Computed values

Pt (space group Fm-3m, #225), Sb_Pt at the 60° 1/2⟨110⟩ dislocation, Burgers vector b = 1/2⟨110⟩, ξ = ⟨110⟩, glide on (111), linear defect density of 1 per 8.3 Å
functional: PBEsol
Sb nearest-neighbour distance in bulk: 2.77 Å
net charge on the antimony atom from Löwdin population analysis, in the bulk: 0.15 e

Au (space group Fm-3m, #225), Sb_Au at the 60° 1/2⟨110⟩ dislocation, Burgers vector b = 1/2⟨110⟩, ξ = ⟨110⟩, glide on (111), linear defect density of 1 per 8.7 Å
functional: PBEsol
Sb nearest-neighbour distance in bulk: 2.91 Å
net charge on the antimony atom from Löwdin population analysis, in the bulk: -0.40 e